DFT results

Compound	Symmetry	System	Functional	Remark	Result
(1-12) B4O12Sc3Y surface	P-1	terminated by 3 O, with O beneath, from the bulk band edges	HSE06	-	ionization potential (IP) 8.12 eV
(111) L21 Co2GeTi surface	-	Ti-terminated, with Co beneath	r²SCAN	-	WF 3.01 eV
cristobalite-type boron arsenate	-	hydrogen interstitial defect, under the most favorable growth conditions for the defect	r2SCAN with HSE06 band edges	-	E_form (E_F at midgap) 1.12 eV
(001) B3Pt4 surface	C2/c	Pt-terminated, with B beneath	r²SCAN	-	WF 5.24 eV
LiAsF6 (lithium hexafluoroarsenate)	R-3	fluorine monovacancy	r2SCAN with HSE06 band edges	-	no. of unpaired electrons for defect charge +1 0.00; no. of unpaired electrons for defect charge 0 1; no. of unpaired electrons for defect charge -1 0.00
(110) As4Sr5 surface	Cmce	terminated by a half-occupied layer of Sr, with Sr and As beneath, from the bulk band edges	HSE06	-	ionization potential (IP) 3.02 eV
(001) La2Mn2O3Se2 surface	I4/mmm	terminated by a half-occupied layer of Se, with Mn2O beneath, from the bulk band edges	r²SCAN	-	ionization potential (IP) 5.45 eV
BaPdAuIn2	P4/nmm	(001) surface, ending in half a plane of Ba over Au	r²SCAN	-	WF 1.87 eV
BaFGaO4Sr2	I4/mcm	neutral fluorine monovacancy, F-rich chemical potentials	r²SCAN	-	formation enthalpy 6.89 eV
monoclinic zirconium dioxide	-	aluminum substitutional on zirconium neighboring a strontium substitutional on zirconium	r²SCAN	the host may rearrange around Al_Zr–Sr_Zr(-1); the host may rearrange around Sr_Zr(0)	E_bind (Al_{Zr}′ + Sr_{Zr}× → (Al_{Zr}-Sr_{Zr})′, isolated defects minus complex) 1.62 eV
Ag2MgSiTe4	I-42m	magnesium-on-silver antisite defect	HSE06	-	donor level (+/0) above E_v 1.40 eV; donor level (+/0) below E_c 0.03 eV
4H-SiC	P63mc	Ga on Si's site next to interstitial C	r²SCAN	-	E_bind (Ga_{Si}′ + C_{i}•• → (Ga_{Si}-C_{i})•, isolated defects minus complex) 1.38 eV; E_bind (Ga_{Si}′ + C_{i}• → (Ga_{Si}-C_{i})×, isolated defects minus complex) 0.78 eV; E_bind (Ga_{Si}′ + C_{i}× → (Ga_{Si}-C_{i})′, isolated defects minus complex) 0.25 eV
(100) BaGe2P2 surface	P42mc	terminated by a half-occupied layer of Ba, with Ge beneath, from the bulk band edges	r²SCAN	-	ionization potential (IP) 2.25 eV
BaO7Te2Zn	Ama2	hydrogen interstitial defect, under the most favorable growth conditions for the defect	r2SCAN with HSE06 band edges	-	charge-state +1 formation energy (E_F at the VB maximum) -1.62 eV; charge-state -1 formation energy (E_F at the VB maximum) 3.64 eV
TlGaTe2	I4/mcm	(101) surface, ending in Te over TlGa	r2SCAN+rVV10	-	tensile surface stress τ averaged over in-plane directions -0.1 N/m
La3NOS2	C2/m	oxygen monovacancy, under the most favorable growth conditions for the defect	r2SCAN with HSE06 band edges	further charges may be stable	E_form (E_F at midgap) -1.02 eV